First-principles data

compound, symmetry, system, theory, result
AlCoNiCu, Pmmm, -, PBEsol+SOC, electronic DOS in a window of about ±0.2 eV centered on the Fermi energy 0.767 states/eV per atom; largest atomic spin magnetic moment 0.708 μB; maximum absolute m_orb over all atomic sites 0.041 μB
Nb3W, Immm, -, rev-vdW-DF2, electronic DOS in a window of about ±0.2 eV centered on the Fermi energy 1.054 states/eV per atom; average vF 4.684 10⁵ m/s
CuGeAsSe, "R3m, #160", -, PBEsol, electronic DOS in a window of about ±0.2 eV centered on the Fermi energy 0.167 states/eV per atom; average vF 4.343 10⁵ m/s
GdCu₂, "Imma, #74", +1.5% biaxial strain in the (001) plane, r²SCAN, electronic DOS in a window of about ±0.2 eV centered on the Fermi energy 0.654 states/eV per atom; spin polarization near EF 11.22 %; largest atomic spin magnetic moment 7.192 μB; strain energy 2.495 meV per atom; avg. in-plane stress (+ = tension) 1.421 GPa